DFT results

1. amorphous SiO2 with 4.1 OH per nm², tricarbonyl(2,3-dimethylbutadiene)ruthenium adsorbed on a full inhibitor layer of (dimethylamino)trimethylsilane (bound by SiMe3(NMe2) + H* → SiC3H9* + C2H7N; 2.8 per nm²), less one molecule per cell,, 1.45 nm² cell: transition-state theory on ωB97M-V//r2SCAN+rVV10 (remark: not checked against measurements; one patch of a glass that a learned potential made; the slab has a lower form; with estimated vibrations) lg(k_des/s⁻¹), molecular desorption, T = 150 °C 11.2, lg(k_des/s⁻¹), molecular desorption, T = 250 °C 12.6